{"formula": "(2,4-dimethylpentadienyl)(ethylcyclopentadienyl)ruthenium adsorbed on Si(100)-(2×1), with one OH and one H on each dimer, and every OH on the same side of the row", "case": "molecular adsorption, coverage 0.85 nm⁻²", "xc": "HSE06-D3//r2SCAN+rVV10", "remark": "not checked against measurements", "ΔE_ads (negative means binding) [eV]": -0.97}
{"formula": "the gas-phase reaction Si(CH3)3(OCH3) + Si(OH)(CH3)(OSiH3)2 → Si(CH3)(OSiH3)2(OSi(CH3)3) + CH3OH", "case": "second reactant: a molecular model of a silanol beside a methyl; surface modeled: a low-k organosilicate", "xc": "PBE0-D3(BJ)//ωB97X-D3(BJ)", "remark": "not checked against measurements", "enthalpy of activation at 298 K (singlet pathway, from separated reactants) [kJ/mol]": 88.6}
{"formula": "ScAl7N8", "sg": "Cm, no. 8", "case": "P replacing Al (P_Al), alloy with ordered site occupancy, 2a crystallographic site with 4 adjacent nitrogen atoms, 1.91 Å away on average, μ_i set to the energy per atom of each pure element", "xc": "r2SCAN with HSE06 band edges", "remark": "not checked against measurements", "formation energy for E_F in the middle of the band gap [eV]": 3.05, "q minimizing the formation energy E_f(q) at E_F = E_g/2 above the VBM [e]": 2}
{"formula": "amorphous-phase In2O3", "case": "In atom (bonded to 5 O; 2.85 Å from the defect) at an O vacancy holding two H (charge +2; as one H on metal and a hydroxyl; the missing O was bonded to 4 In; nearest metals In at 2.0 Å, In at 2.1 Å, In at 2.7 Å, In at 2.8 Å and In at 3.8 Å)", "xc": "DFT (r2SCAN)", "remark": "not checked against measurements; a learned potential made the glass; without the cell's charged background, about 0.2 eV higher per unit of positive charge; with the core hole its sign may differ", "In 1s XPS binding energy shift (initial-state approximation) referenced to the mean of all In sites in the defect-free film [eV]": 0.39, "ΔE_B(In 1s, initial state) with respect to the same site in the defect-free cell [eV]": 0.24}
{"formula": "intermediate in the gas-phase exchange of ligands between TaCl5 and Al(CH3)3 to give Ta(CH3)Cl4 and Al(CH3)2Cl", "case": "total spin 0, having both the existing and the new bonds", "xc": "ωB97X-D3(BJ)", "Al–Cl distance (bond formed in the reaction) [Å]": 2.25, "Al–Cl Mayer BO (bond made in the reaction)": 0.62}
{"formula": "H-terminated Si0.5Ge0.5(100)-(2×1) with one H per dimer atom", "case": "etch step (*Si)2Si(OH)2 + H2O(g) → (*Si)Si(OH)3 + *SiH (H2O breaking the Si-Si back bond; once the site has reacted with 1 H2O), Si site with initial bond lengths Si–O 1.64 and 1.65 Å, Si–Si 2.36 and 2.36 Å, cleavage of the 2.36 Å bond, 1.22 nm² surface cell", "xc": "HSE06-D3(BJ)//r2SCAN+rVV10", "remark": "r2SCAN+rVV10 missed its lab check on barriers; one random arrangement of the alloy", "barrier height ΔE‡ above the adsorbed pre-reaction complex [eV]": 1.31, "transition-state energy relative to the separated reactants [eV]": 0.81, "activation energy of the reverse reaction [eV]": 1.58}
{"formula": "OH-terminated α-cristobalite SiO2(101) bearing 4.9 single Si–OH groups per square nanometer", "case": "W atom (in C2H5F4W; bonded to 4 F and C, and to O of the surface) of the adsorbed product of the step O-WF5* + BEt3 → O-WEtF4* + BEt2F (earlier: WF6 binds at O-H and loses F as HF), adsorption density 0.61 nm⁻²", "xc": "HSE06 ΔSCF on r2SCAN+rVV10 geometries", "remark": "its lab check passed, but had no case like this; its calibration, in a metal, may not carry over; the product may have lower forms; less sure, as electrons probably drifted into a level that the hole pulls down; functionals disagree widely; less sure for a transition metal in a compound", "E_B(W 4f7/2) (adsorbate-free surface E_vac = 0, calibrated to one experimental line) [eV]": 43.59}
{"formula": "hexagonal La2O3", "sg": "P-3m1", "case": "vacancy of La, charge 0, spin 1/2, about C1 symmetry, nucleus: O with 1 O at 1.33 Å and 2 La at 2.63 to 2.84 Å, part of the defect and with the most spin", "xc": "DD-PBE0 on HSE06 geometries", "remark": "a lower, rearranged state exists; the state is in doubt", "isotropic ¹⁷O HFCC [MHz]": -39.7, "¹⁷O anisotropic hfi parameter (A∥ − a)/2 [MHz]": -97.0, "eQV_zz/h at the ¹⁷O nucleus [MHz]": 16.9, "spin density integrated over the atom's Voronoi cell [electrons]": 0.566}
{"formula": "organosilicate glass (SiCOH) with CH3/Si = 2/3 (Si27C18O45H54 model)", "case": "reaction Si-O + HCl → Si-Cl + H-O of one molecule with one Si-O bond, lowest identified by screening such bonds", "xc": "r2SCAN on r2SCAN+rVV10 geometries", "remark": "the same calculation in r2SCAN+rVV10 missed its lab check on reaction energies; the glass is a bond-switching model", "overall reaction energy from the free gas molecule and guest-free glass to the product (negative if downhill) [eV]": -0.01}
{"formula": "Al on free-standing graphene with an O_4 divacancy (O substituting rim carbons)", "xc": "r2SCAN+rVV10", "remark": "this method missed its lab check", "binding energy at the global-minimum site with respect to the free atom, positive if bound [eV]": 1.93, "transition-state energy relative to the isolated atom, for passage through the sheet [eV]": -0.32, "energy at the most stable site relative to bulk Al [eV]": 1.80, "transition-state energy of through-layer migration, bulk aluminum as reference [eV]": 3.41, "energy at the global minimum site vs. adatom on the pristine sheet [eV]": -0.86, "energy change from an adatom on the pristine sheet to the transition state for crossing the sheet [eV]": 0.75}
{"formula": "reaction Mo((CH3)3CN)2Cl2* + H* → Mo((CH3)3CN)2Cl* + HCl* on Mo(110)", "xc": "optB88-vdW//rev-vdW-DF2", "remark": "this method puts whole depositions too far uphill", "ΔE_rxn (species adsorbed separately) [eV]": 2.37}
{"formula": "InGaZnO4", "sg": "P2/m", "case": "W on Ga's site, with its cations ordered, in its lowest form at each charge", "xc": "hybrid DFT (HSE06)", "remark": "not checked against measurements", "(+/2+) double donor level above the valence band [eV]": 2.99, "shift per unit pressure of the (+2/+1) defect level measured from the valence band edge, E_T − E_V [meV/GPa]": -17, "pressure coefficient of E_C − ε(+2/+1) [meV/GPa]": 40}
{"formula": "perovskite BaTiO3 with 1 Y and 1 Nb both substituting for Ti per 8 formula units", "case": "lowest-energy configuration found, relaxed at zero stress, space group Cm, pseudocubic axes a ≤ b ≤ c, single domain, clamped, 0 K", "xc": "DFT (PBEsol)", "remark": "the same calculation in r2SCAN+rVV10 missed its lab check; the cell is polar, so this may be a frozen ferroelectric's response", "smallest principal static dielectric constant ε_s,min": 24.6, "middle eigenvalue of the static dielectric tensor": 43.4, "largest eigenvalue of the static dielectric tensor": 57.0}
{"formula": "metathesis reaction ZrCl4 + SiH(CH3)3 → ZrHCl3 + SiCl(CH3)3 in the gas phase", "xc": "transition-state theory with Eckart tunneling on CCSD(T)//ωB97X-D3(BJ)", "remark": "not checked against measurements; its basis overbinds saddles with such heavy atoms, so the barrier is probably too low", "log₁₀ of the rate coefficient in cm³ molecule⁻¹ s⁻¹ at 100 °C in the high-pressure limit": -28.1, "log₁₀ of the rate coefficient in cm³ molecule⁻¹ s⁻¹ at 200 °C in the high-pressure limit": -25.2, "log₁₀ of the rate coefficient in cm³ molecule⁻¹ s⁻¹ at 300 °C in the high-pressure limit": -23.4, "log₁₀ of the rate coefficient in cm³ molecule⁻¹ s⁻¹ at 400 °C in the high-pressure limit": -22.0}
{"formula": "non-crystalline In–Ga–Zn oxide with [In]:[Ga]:[Zn] = 1:1:4", "case": "Ga atom (bonded to 4 O; 3.97 Å from the defect) (the higher in coupling of 2 such) at an O vacancy holding one H (charge -1; as H on metal; the missing O was bonded to 4 Zn; nearest metals Zn at 1.5 Å, Zn at 1.7 Å, In at 2.1 Å, Zn at 2.7 Å and Zn at 3.3 Å)", "xc": "DFT (r2SCAN)", "remark": "such values missed their lab check; a learned potential made the glass; it may ionize in a larger cell; metals trap two of the electrons, and in HSE06 such forms are almost never as stable as charge +1", "⁷¹Ga NMR quadrupolar coupling parameter C_Q [MHz]": 15.1, "quadrupolar asymmetry": 0.56}
{"formula": "bare Ru(0001)", "case": "reaction Ru(EtCp)2 → C14H17Ru* + H* (by C-H scission; Ru(EtCp)2 = bis(ethylcyclopentadienyl)ruthenium) at a full inhibitor layer of hexafluoroacetylacetone (enol) (bound by Hhfac → C5HO2F6* + ½ H2; 2.5 per nm²), 1.57 nm² cell, gas at 10 Pa", "xc": "transition-state theory on rev-vdW-DF2//r2SCAN+rVV10", "remark": "not checked against measurements; the inhibitors move aside, over an unknown barrier; with estimated vibrations", "Arrhenius activation energy of the surface reaction starting from the adsorbed state at 250 °C [eV]": 0.72, "log k (base 10, k in s⁻¹) for the surface reaction from the adsorbed state at 250 °C": 5.9, "decadic logarithm of the reverse reaction rate constant, k in s⁻¹, at 250 °C": 6.5, "base-10 logarithm of the reactive sticking coefficient, 250 °C": -7.5}